{"formula": "Ga2SeS", "sg": "Cm", "case": "sheet, 1 layer", "xc": "r2SCAN+D3(BJ)", "electron affinity [eV]": 3.62}
{"formula": "Fe4TeSeO12", "sg": "Cmmm", "xc": "PBEsol", "electronic DOS in a window of about ±0.4 eV centered on the Fermi energy [states/eV per atom]": 0.492, "spin polarization near the Fermi level [%]": -48.64, "maximum site-projected spin moment [μ_B]": 1.128, "energy of mixing ΔE_mix (reference states: Fe₂TeO₆ and Fe₂SeO₆, both in space group P42/mnm) [meV per atom]": 0.474}